Computed values

HSE06 gives V_O near the a-SiO₂/a-InGaZnO₄ interface (0.7 Å into the amorphous InGaZnO4 from interface 2) (remark: one site in one model; one charge is only metastable; this method missed its lab check) an E_t − E_v (0/-1), a-InGaZnO₄ of 4.38 eV.